Relaxed structures from a DFT study of these cases:
- the reaction Al* + F* + HI(g) → AlI* + HF(g) at a top Al atom (originally bonded to 3 F and 3 O) on fluorinated α-Al2O3(0001), with 10.2 F per nm²
- the reaction AlI* + 2 F* → Al vacancy + AlF2I(g) at a top Al atom (originally bonded to 3 F and 3 O) on fluorinated α-Al2O3(0001), with 10.2 F per nm²
- the reaction Al* + 3 F* → Al vacancy + AlF3(g) at a top Al atom (originally bonded to 3 F and 3 O) on fluorinated α-Al2O3(0001), with 10.2 F per nm²
- the reaction Al* + 3 F* + HI(g) → Al vacancy + AlF2I(g) + HF(g) at a top Al atom (originally bonded to 3 F and 3 O) on fluorinated α-Al2O3(0001), with 10.2 F per nm²
- gaseous AlF2I
- the reaction Al* + F* + SiI4(g) → AlI* + SiFI3(g) at a top Al atom (originally bonded to 3 F and 3 O) on fluorinated α-Al2O3(0001), with 10.2 F per nm²
- the reaction Al* + 3 F* + SiI4(g) → Al vacancy + AlF2I(g) + SiFI3(g) at a top Al atom (originally bonded to 3 F and 3 O) on fluorinated α-Al2O3(0001), with 10.2 F per nm²
- a top Al atom (originally bonded to 3 F and 3 O) carrying 1 I (the surface has 1 F fewer) on fluorinated α-Al2O3(0001), with 10.2 F per nm²

They can include metastable forms and reference structures, such as a clean host or a free molecule. Learned potentials proposed many of the starting structures, and made any amorphous part.

A slab (Al56F27IO70), relaxed in r2SCAN+rVV10 with the first 42 atoms held:
154
Lattice="12.5758 0 0 -6.2879 10.891 0 0 0 30" pbc="T T F"
F 8.126 1.446 6.001
F 3.639 3.002 6.001
F -0.848 4.56 6
F 7.23 6.113 6.001
F 2.74 7.672 6
F -1.755 9.225 6
F 6.331 10.783 6
Al 0.031 0.167 7.603
Al 8.114 1.724 7.604
Al 3.624 3.28 7.603
Al -0.867 4.836 7.604
Al 7.217 6.391 7.604
Al 2.726 7.947 7.604
Al -1.766 9.503 7.603
F 8.436 0.029 8.319
F 3.944 1.584 8.319
F -0.547 3.14 8.318
F 7.538 4.697 8.318
F 3.046 6.253 8.318
F -1.445 7.808 8.318
F 6.639 9.364 8.318
O 11.106 0.622 8.385
O 1.325 1.072 8.357
O 6.614 2.178 8.385
O 9.409 2.628 8.357
O 2.123 3.734 8.385
O 4.918 4.184 8.357
O -2.368 5.29 8.385
O 0.427 5.74 8.357
O 5.716 6.846 8.385
O -4.065 7.295 8.357
O 1.225 8.402 8.385
O 4.02 8.852 8.357
O -3.267 9.957 8.384
O -0.472 10.407 8.357
Al 5.508 1.033 9.221
Al 1.017 2.589 9.221
Al 9.102 4.145 9.221
Al 4.61 5.701 9.221
Al 0.118 7.257 9.221
Al -4.372 8.813 9.221
Al 3.712 10.369 9.221
Al 2.668 0.476 9.543
Al 10.75 2.029 9.538
Al 6.247 3.581 9.549
Al 1.769 5.134 9.545
Al -2.729 6.693 9.539
Al 5.358 8.247 9.541
Al 0.869 9.808 9.537
O 4.298 0.107 10.469
O 6.817 0.518 10.489
O 9.612 0.905 10.472
O -0.205 1.671 10.459
O 2.323 2.083 10.49
O 5.121 2.451 10.479
O 7.877 3.23 10.465
O 10.408 3.647 10.487
O 0.629 4.012 10.471
O 3.386 4.779 10.464
O 5.92 5.194 10.48
O 8.711 5.572 10.478
O -1.11 6.336 10.465
O 1.421 6.753 10.482
O 4.222 7.123 10.465
O 6.99 7.887 10.47
O -3.066 8.302 10.489
O -0.268 8.685 10.469
O 2.497 9.443 10.464
O 5.02 9.863 10.484
O -4.753 10.237 10.465
Al 0.028 0.018 11.281
Al 8.082 1.573 11.292
Al 3.605 3.123 11.336
Al -0.88 4.681 11.291
Al 7.185 6.229 11.304
Al 2.714 7.777 11.295
Al -1.781 9.351 11.283
Al 0.903 2.603 11.833
Al 8.948 4.174 11.813
Al 4.46 5.689 11.826
Al 0.001 7.249 11.805
Al -4.492 8.801 11.818
Al 3.591 10.352 11.797
Al 5.374 1.047 11.852
O 11.18 0.502 12.615
O 1.071 0.955 12.647
O 6.696 2.038 12.649
O 9.185 2.522 12.616
O 4.698 4.056 12.621
O 0.194 5.608 12.616
O 5.767 6.735 12.615
O -1.5 7.927 12.642
O 1.282 8.297 12.615
O 3.799 8.703 12.635
O 6.571 9.468 12.623
O -3.195 9.849 12.613
O 8.391 0.141 12.653
O 3.857 1.669 12.661
O -0.632 3.227 12.657
O 2.19 3.609 12.651
O 7.457 4.804 12.693
O -2.332 5.159 12.687
O 2.953 6.358 12.66
O 8.309 7.137 12.663
O -0.677 10.284 12.698
Al 10.759 2.078 13.438
Al 0.959 9.883 13.526
Al 2.674 0.55 13.562
Al 6.25 3.651 13.639
Al -2.629 6.817 13.57
Al 5.433 8.334 13.555
Al 1.816 5.199 13.656
Al 8.053 1.58 13.904
Al -0.92 4.683 13.891
Al 7.068 6.242 13.896
Al 2.595 7.777 13.887
Al -1.878 9.335 13.876
Al 6.207 10.846 13.887
Al 3.508 3.095 13.967
F 6.993 0.386 14.703
F 5.081 2.726 14.719
F 0.588 4.28 14.722
O 1.472 6.692 14.742
O 6.785 7.781 14.724
O -3.011 8.23 14.715
O 5.045 9.73 14.683
F -2.251 10.808 14.724
O 9.65 1.171 14.833
O 2.45 1.933 14.776
O 7.645 3.081 14.759
O 10.539 3.492 14.776
O 3.192 4.657 14.776
O 5.985 5.134 14.765
O -1.33 6.196 14.766
F 4.152 7.247 14.802
F -0.336 8.83 14.81
O 2.27 9.319 14.752
O -4.84 10.516 14.869
O -0.41 1.435 14.977
F 8.628 5.641 15.002
Al 8.935 3.963 15.415
Al 3.557 10.324 15.355
Al 4.473 5.553 15.526
Al -0.031 7.109 15.515
Al -4.535 8.794 15.454
Al 1.231 1.287 15.807
Al 10.883 2.171 16.146
F 9.393 3.202 16.891
F -0.533 2.936 17.068
F 4.469 5.855 17.133
F -0.069 7.374 17.125
F -4.52 8.756 17.094
F 1.385 1.026 17.408
I 10.309 0.026 17.796

A slab (Al56F27IO70), relaxed in r2SCAN+rVV10 with the first 42 atoms held:
154
Lattice="12.5758 0 0 -6.2879 10.891 0 0 0 30" pbc="T T F"
F 8.126 1.446 6.001
F 3.639 3.002 6.001
F -0.848 4.56 6
F 7.23 6.113 6.001
F 2.74 7.672 6
F -1.755 9.225 6
F 6.331 10.783 6
Al 0.031 0.167 7.603
Al 8.114 1.724 7.604
Al 3.624 3.28 7.603
Al -0.867 4.836 7.604
Al 7.217 6.391 7.604
Al 2.726 7.947 7.604
Al -1.766 9.503 7.603
F 8.436 0.029 8.319
F 3.944 1.584 8.319
F -0.547 3.14 8.318
F 7.538 4.697 8.318
F 3.046 6.253 8.318
F -1.445 7.808 8.318
F 6.639 9.364 8.318
O 11.106 0.622 8.385
O 1.325 1.072 8.357
O 6.614 2.178 8.385
O 9.409 2.628 8.357
O 2.123 3.734 8.385
O 4.918 4.184 8.357
O -2.368 5.29 8.385
O 0.427 5.74 8.357
O 5.716 6.846 8.385
O -4.065 7.295 8.357
O 1.225 8.402 8.385
O 4.02 8.852 8.357
O -3.267 9.957 8.384
O -0.472 10.407 8.357
Al 5.508 1.033 9.221
Al 1.017 2.589 9.221
Al 9.102 4.145 9.221
Al 4.61 5.701 9.221
Al 0.118 7.257 9.221
Al -4.372 8.813 9.221
Al 3.712 10.369 9.221
Al 2.673 0.477 9.54
Al 10.749 2.034 9.534
Al 6.251 3.583 9.548
Al -2.727 6.692 9.541
Al 5.358 8.244 9.537
Al 0.867 9.806 9.54
Al 1.764 5.133 9.552
O 4.299 0.107 10.473
O 6.816 0.521 10.492
O 9.612 0.902 10.466
O -0.203 1.672 10.46
O 2.326 2.084 10.491
O 5.125 2.452 10.479
O 7.878 3.228 10.457
O 10.414 3.644 10.485
O 0.624 4.011 10.484
O 3.385 4.778 10.467
O 5.915 5.198 10.475
O 8.715 5.572 10.474
O -1.108 6.338 10.471
O 1.419 6.751 10.487
O 4.22 7.124 10.467
O 6.988 7.89 10.46
O -3.062 8.308 10.484
O -0.267 8.685 10.477
O 2.495 9.438 10.464
O 5.019 9.857 10.477
O -4.75 10.241 10.463
Al 0.025 0.016 11.255
Al 8.088 1.577 11.288
Al 3.61 3.126 11.329
Al -0.893 4.687 11.32
Al 7.186 6.229 11.303
Al 2.71 7.771 11.297
Al -1.778 9.348 11.289
Al 0.901 2.61 11.832
Al 8.945 4.183 11.819
Al 4.467 5.689 11.829
Al -0.012 7.24 11.825
Al -4.483 8.795 11.806
Al 3.582 10.346 11.786
Al 5.39 1.05 11.85
O 8.384 0.139 12.638
O 11.187 0.491 12.584
O 9.186 2.531 12.6
O 4.701 4.057 12.629
O 7.435 4.806 12.649
O 0.199 5.599 12.638
O 5.771 6.737 12.618
O 8.306 7.157 12.631
O 1.279 8.298 12.631
O 3.797 8.706 12.644
O 6.58 9.463 12.616
O -3.198 9.851 12.619
O 1.084 0.956 12.652
O 3.873 1.674 12.658
O 6.701 2.051 12.662
O -0.634 3.22 12.685
O 2.192 3.602 12.66
O -2.305 5.138 12.677
O 2.955 6.357 12.664
O -1.517 7.915 12.665
O -0.678 10.284 12.706
Al 10.745 2.075 13.404
Al 2.706 0.556 13.536
Al 5.445 8.313 13.547
Al 0.961 9.896 13.526
Al -2.671 6.777 13.625
Al 6.293 3.674 13.666
Al 1.806 5.196 13.658
Al 6.208 10.824 13.832
Al 8.051 1.627 13.903
Al 3.548 3.12 13.946
Al -0.96 4.655 13.95
Al 7.113 6.241 13.896
Al 2.596 7.769 13.89
Al -1.88 9.317 13.88
F 7.013 0.4 14.705
O 9.648 1.124 14.711
F 5.104 2.738 14.728
F 8.701 5.697 14.69
O 6.799 7.788 14.73
O -3.019 8.249 14.746
O 5.074 9.714 14.675
F -2.254 10.805 14.722
O 2.496 1.942 14.781
O 7.709 3.122 14.79
F 0.584 4.261 14.752
O 3.197 4.659 14.779
O 6.001 5.152 14.764
O -1.317 6.199 14.784
O 1.481 6.686 14.753
F 4.16 7.25 14.807
F -0.332 8.835 14.829
O 2.276 9.31 14.783
O -0.452 1.443 14.886
O 10.533 3.48 14.933
O -4.864 10.564 14.902
Al 3.585 10.318 15.282
Al 4.488 5.553 15.522
Al -0.023 7.11 15.518
Al -4.541 8.806 15.469
Al 1.179 1.35 15.672
Al 8.895 3.99 15.745
Al 10.75 1.917 16.049
F 10.402 0.194 16.786
F 9.43 2.62 16.936
F 8.646 4.996 17.03
F 4.421 5.832 17.134
F -0.019 7.331 17.139
F -4.568 9.023 17.103
I 0.28 2.244 17.873

A slab (Al56F27IO70), relaxed in r2SCAN+rVV10 with the first 42 atoms held:
154
Lattice="12.5758 0 0 -6.2879 10.891 0 0 0 30" pbc="T T F"
F 8.126 1.446 6.001
F 3.639 3.002 6.001
F -0.848 4.56 6
F 7.23 6.113 6.001
F 2.74 7.672 6
F -1.755 9.225 6
F 6.331 10.783 6
Al 0.031 0.167 7.603
Al 8.114 1.724 7.604
Al 3.624 3.28 7.603
Al -0.867 4.836 7.604
Al 7.217 6.391 7.604
Al 2.726 7.947 7.604
Al -1.766 9.503 7.603
F 8.436 0.029 8.319
F 3.944 1.584 8.319
F -0.547 3.14 8.318
F 7.538 4.697 8.318
F 3.046 6.253 8.318
F -1.445 7.808 8.318
F 6.639 9.364 8.318
O 11.106 0.622 8.385
O 1.325 1.072 8.357
O 6.614 2.178 8.385
O 9.409 2.628 8.357
O 2.123 3.734 8.385
O 4.918 4.184 8.357
O -2.368 5.29 8.385
O 0.427 5.74 8.357
O 5.716 6.846 8.385
O -4.065 7.295 8.357
O 1.225 8.402 8.385
O 4.02 8.852 8.357
O -3.267 9.957 8.384
O -0.472 10.407 8.357
Al 5.508 1.033 9.221
Al 1.017 2.589 9.221
Al 9.102 4.145 9.221
Al 4.61 5.701 9.221
Al 0.118 7.257 9.221
Al -4.372 8.813 9.221
Al 3.712 10.369 9.221
Al 2.668 0.476 9.544
Al 10.752 2.029 9.536
Al 6.244 3.581 9.547
Al 1.77 5.134 9.546
Al -2.728 6.694 9.538
Al 5.359 8.247 9.541
Al 0.869 9.806 9.537
O 4.298 0.105 10.471
O 6.817 0.516 10.482
O 9.613 0.906 10.469
O -0.206 1.669 10.461
O 2.323 2.082 10.491
O 5.118 2.45 10.477
O 7.873 3.234 10.456
O 10.409 3.65 10.485
O 0.629 4.012 10.472
O 3.386 4.781 10.465
O 5.919 5.195 10.479
O 8.712 5.574 10.479
O -1.109 6.336 10.465
O 1.423 6.756 10.487
O 4.223 7.125 10.468
O 6.992 7.886 10.47
O -3.064 8.3 10.488
O -0.265 8.684 10.472
O 2.499 9.44 10.467
O 5.019 9.864 10.485
O -4.752 10.236 10.466
Al 0.03 0.015 11.287
Al 8.077 1.575 11.272
Al 3.603 3.123 11.34
Al -0.878 4.684 11.291
Al 7.182 6.231 11.305
Al 2.718 7.777 11.303
Al -1.781 9.348 11.286
Al 0.906 2.598 11.835
Al 8.943 4.183 11.806
Al 4.462 5.689 11.827
Al 0.008 7.251 11.808
Al -4.488 8.799 11.822
Al 3.592 10.351 11.796
Al 5.363 1.042 11.852
O 8.383 0.137 12.641
O 11.185 0.499 12.62
O 6.686 2.038 12.636
O 9.172 2.531 12.589
O 4.696 4.056 12.618
O 0.196 5.608 12.615
O 5.769 6.733 12.615
O -1.492 7.923 12.643
O 1.291 8.301 12.632
O 6.571 9.468 12.62
O -3.187 9.843 12.612
O 1.071 0.954 12.652
O 3.851 1.664 12.667
O -0.633 3.222 12.658
O 2.19 3.607 12.65
O 7.454 4.805 12.689
O -2.331 5.15 12.694
O 2.959 6.364 12.665
O 8.316 7.132 12.664
O 3.804 8.709 12.651
O -0.672 10.281 12.7
Al 10.735 2.084 13.398
Al 0.961 9.885 13.534
Al 2.671 0.538 13.583
Al 6.24 3.653 13.634
Al -2.62 6.812 13.571
Al 5.447 8.333 13.558
Al 1.82 5.204 13.651
Al 8.035 1.583 13.868
Al -0.919 4.671 13.898
Al 7.073 6.234 13.899
Al 2.609 7.787 13.906
Al -1.873 9.331 13.877
Al 6.233 10.847 13.901
Al 3.494 3.082 13.975
F 6.998 0.39 14.701
O 9.643 1.181 14.737
F 5.076 2.725 14.718
O 7.638 3.074 14.74
F 0.598 4.282 14.708
O 1.48 6.698 14.748
O 6.792 7.773 14.716
O -2.996 8.219 14.715
O 5.067 9.723 14.706
F -2.236 10.803 14.727
O 2.442 1.922 14.791
O 10.557 3.467 14.798
O 3.189 4.652 14.773
O 5.985 5.13 14.766
O -1.323 6.187 14.769
F 4.157 7.239 14.822
F -0.321 8.829 14.813
O 2.3 9.34 14.789
O -4.814 10.483 14.844
O -0.388 1.383 15.044
F 8.635 5.602 15.023
Al 3.596 10.376 15.321
Al 8.942 3.917 15.418
Al 4.472 5.537 15.529
Al -0.028 7.101 15.518
Al -4.522 8.776 15.461
Al 1.284 1.257 15.897
Al 10.824 2.012 16.129
F 10.335 0.317 16.839
F 9.327 2.994 16.847
F 4.451 5.78 17.146
F -0.058 7.353 17.131
F -4.529 8.593 17.09
F 1.76 0.594 17.326
I -0.12 3.082 17.783
